First-principles data

Q: What does hybrid DFT (HSE06) give for Mg₂CdHg₂Te₅ (C222)?
A: The mean Hg–neighbor distance (4 nearest neighbors) is 2.843 Å.

Q: What does DFT (r2SCAN) give for Cu₂Zn₃HgB₂Se₈ (C2)?
A: The mean Hg–neighbor distance (4 nearest neighbors) is 2.657 Å and the mean Zn–neighbor distance (4 nearest neighbors) is 2.472 Å.